Calculated properties

Task: estimate the r2SCAN+rVV10 result for monoclinic Ag₂TaF₈ (space group C2/m).
Answer: mean Bader charge (Ag) 1.09 e, mean Bader charge (Ta) 3.29 e and mean Bader charge (F) -0.68 e

Task: estimate the DFT-r2SCAN result for Zr2NiCu3Si4 (space group P-4m2).
Answer: plasma frequency 4.45 eV, rms Fermi velocity 6.83 ×10⁵ m/s, resistivity times mean free path 17.3 ×10⁻¹⁶ Ω m², lowest plasma frequency 4.44 eV, highest plasma frequency 4.45 eV and resistivity times mean free path along best axis 17.2 ×10⁻¹⁶ Ω m²

Q: What does r2SCAN shifted to the HSE06 gap give for monoclinic yttrium oxytungstate?
A: The refractive index at long wavelengths is 2.10, the electronic permittivity is 4.40, the refractive index at 589 nm is 2.15, the birefringence at long wavelengths is 0.090, the birefringence at 589 nm is 0.104 and the Abbe number is 31.

Task: estimate the r2SCAN+U result for triclinic V₆O₁₁F (space group P1).
Answer: electrons per atom (filled shells, V 3d) 2.9, band centre from the valence band top (filled shells, V 3d) -3.61 eV, electrons per atom (filled shells, O 2p) 4.9, band centre from the valence band top (filled shells, O 2p) -4.28 eV, electrons per atom (filled shells, F 2p) 5.6 and band centre from the valence band top (filled shells, F 2p) -6.14 eV

Task: estimate the r2SCAN+SOC result for Nb3FeN (space group Cmcm).
Answer: orbital moments (spins along a, Fe) 0.054 μB and orbital moments (spins along b, Fe) 0.054 μB

Task: estimate the r2SCAN+SOC result for monoclinic RhSbBr₆ (space group C2).
Answer: valence spin splitting 15 meV, valence spin splitting coefficient α 0.17 eV Å, conduction spin splitting 8 meV and conduction spin splitting coefficient α 0.09 eV Å

Task: estimate the DFT-r2SCAN result for ZrPd5Sb (space group P4/mmm).
Answer: mean Bader charge (Zr) 1.83 e, mean Bader charge (Pd) -0.46 e and mean Bader charge (Sb) 0.44 e

Task: estimate the r2SCAN+U result for cubic YFeF₆ (space group Fm3̄m).
Answer: electrons per atom (filled shells, Y 4d) 0.9, band centre from the valence band top (filled shells, Y 4d) -2.13 eV, electrons per atom (filled shells, Fe 3d) 5.5, band centre from the valence band top (filled shells, Fe 3d) -4.63 eV, electrons per atom (filled shells, F 2p) 5.6 and band centre from the valence band top (filled shells, F 2p) -1.62 eV

Q: What does DFT-r2SCAN give for tetragonal Zr₂Ir₉Zn (space group P4/mmm)?
A: The mean Bader charge (Zr) is 1.86 e, the mean Bader charge (Ir) is -0.49 e and the mean Bader charge (Zn) is 0.72 e.

Q: What does DFT-r2SCAN give for tetragonal FeNi₂Al₃ (space group P4/mmm)?
A: The shear modulus is 100 GPa, the Young's modulus is 248 GPa, the Poisson ratio is 0.24, the density is 5.96 g/cm³, the hydrostatic bulk modulus is 158 GPa and the universal anisotropy index is 0.78.

Task: estimate the r2SCAN+U result for trigonal RbNiSbF₆ (space group P3).
Answer: mean Bader basin volume (Rb) 26.8 Å³, mean Bader basin volume (Ni) 9.3 Å³, mean Bader basin volume (Sb) 18.9 Å³ and mean Bader basin volume (F) 15.6 Å³

Q: What does r2SCAN shifted to the HSE06 gap give for BaCu2(AsO4)2 (space group P-1)?
A: The refractive index at long wavelengths is 1.76, the electronic permittivity is 3.11, the refractive index at 589 nm is 1.80, the birefringence at long wavelengths is 0.124, the birefringence at 589 nm is 0.155 and the Abbe number is 28.